When α-SnO (+2.4% shear strain between [001] and [110]) is calculated with rVV10, the energy relative to the unstrained cell is 0.793 meV/atom and the shear stress is 0.571 GPa. We ran PET-MAD-S 1.6 (machine-learned potential) on 4H-ZnS (P6$_{3}$mc) (-2% uniaxial strain along [1-100]) and found that its energy relative to the unstrained cell is 2.267 meV/atom and its uniaxial stress, positive in tension is -1.843 GPa. When TaW2Mo5 (P42/mmc) is calculated with EAM (force field), the transverse speed of sound in a polycrystal is 3.023 km/s and the elastic Debye temperature is 399.4 K. We ran r2SCAN meta-GGA on tetragonal NaBaAgSnS$_{4}$ (I$\bar{4}$) and found that its calculated smallest direct gap is 2.096 eV. When tetragonal TaMnAl$_{2}$ (P4/mmm) (on the lattice of VMnAl2) is calculated with r2SCAN meta-GGA, the calculated band gap is 0.00 eV. When trigonal Sr$_{3}$Fe$_{3}$Si$_{2}$NbO$_{14}$ (P321) (spins up-up-down) is calculated with PBEsol+U, the energy relative to the parallel start is -34.19 meV per Fe atom. We ran r2SCANh on monoclinic C$_{4}$MnNO$_{5}$ (C2/c) and found that its calculated band gap is 3.22 eV. We ran PET-MAD-S 1.6 (machine-learned potential) on monoclinic Sc$_{4}$AgZn$_{2}$Al (C2/m) (C2/m order) and found that its transverse speed of sound in a polycrystal is 2.982 km/s and its elastic Debye temperature is 368.4 K. We ran revTPSS on TaMoSi2C4 (P3m1) (P3m1 order with 20% unlike pairs) and found that its density of states within about 0.4 eV of the Fermi level is 0.385 states/eV per atom. When orthorhombic SrLi$_{2}$Pd (Cmcm) is calculated with PET-OMat-S (machine-learned potential), the volume is 23.9 Å³/atom. When rhombohedral Sn$_{2}$BiNbO$_{6}$ (R3) (+4.5% uniaxial strain along [11-20]) is calculated with LC-ωPBE, the calculated band gap is 7.23 eV. When rhombohedral HgSbP (R3m) is calculated with DFT (PBEsol), the lattice constant a is 3.748 Å, the lattice constant c is 18.24 Å, the density is 7.932 g/cm³ and the mean distance to the nearest neighbour is 2.764 Å. When orthorhombic Cu$_{2}$CdSnS$_{2}$Se$_{2}$ (Amm2) is calculated with rMS-RPBEl (remark: doubtful: it includes the strain energy of another functional's geometry), the formation energy is -0.28 eV/atom. We ran r2SCAN meta-GGA on orthorhombic LaScAl$_{2}$O$_{6}$ (Imm2) (+1.6% biaxial strain in the (001) plane) and found that its longest distance from Sc to its first shell of neighbours is 2.190 Å and its strain normal to the (001) plane is -0.927 %. When tetragonal Sr$_{2}$Pd$_{3}$ZnGa$_{4}$ (P$\bar{4}$m2) (on the lattice of Sr2Au3ZnGa4) is calculated with r2SCAN meta-GGA, the density of states within about 0.2 eV of the Fermi level is 0.518 states/eV per atom, the shear modulus (Hill average) is 18.69 GPa, the Young's modulus (Hill average) is 50.91 GPa, the elastic constant C11 is 98.18 GPa, the elastic constant C12 is 31.78 GPa and the elastic constant C13 is 53.27 GPa. We ran rSCAN on B5P2As2Sb (R3m) (remark: doubtful: it includes the strain energy of another functional's geometry) and found that its formation energy is -0.08 eV/atom. We ran SevenNet-0 (machine-learned potential) on tetragonal NbCo$_{3}$Al$_{2}$ (P4/mmm) and found that its volume is 12.7 Å³/atom. When FePt4Pd4 (I4/mmm) (on the lattice of FePt4Ni4) is calculated with DFT (PBEsol), the mean distance to the nearest neighbour is 2.560 Å and the mean distance from the Pd site to its 12 nearest neighbours is 2.610 Å. We ran DFT (PBEsol) on orthorhombic ordered Zr$_{0.5}$Ti$_{0.5}$MnCo (Imm2) and found that its density is 7.946 g/cm³ and its mean distance to the nearest neighbour is 2.456 Å. When cubic BaSrTiRuO$_{6}$ (F$\bar{4}$3m) is calculated with AM05, the density of states within about 0.2 eV of the Fermi level is 0.344 states/eV per atom, the spin polarisation near the Fermi level is -28.64 % and the largest spin moment on one atom is 1.225 μB. When orthorhombic CSi$_{4}$ (Imm2) is calculated with r2SCAN meta-GGA, the transverse speed of sound in a polycrystal is 5.801 km/s and the elastic Debye temperature is 763.1 K. We ran DFT-LDA on BaMgO2 (P4/mmm) and found that its elastic constant C44 is 51.45 GPa, its Poisson's ratio (Hill average) is 0.282, its longitudinal speed of sound in a polycrystal is 5.812 km/s, its transverse speed of sound in a polycrystal is 3.201 km/s and its elastic Debye temperature is 422.0 K. We ran MACE-MPA-0 (machine-learned potential) on cubic Ti$_{6}$Zn$_{2}$C (Fm$\bar{3}$m) and found that its volume is 15.0 Å³/atom. We ran PBEsol+DMFT on tetragonal Ti$_{2}$NbAl$_{5}$ (I4/mmm) and found that its largest lasting moment of a d shell in the paramagnet is 0.251 μB, its largest instantaneous moment of a d shell is 1.708 μB and its mass enhancement of the quasiparticles is 1.179.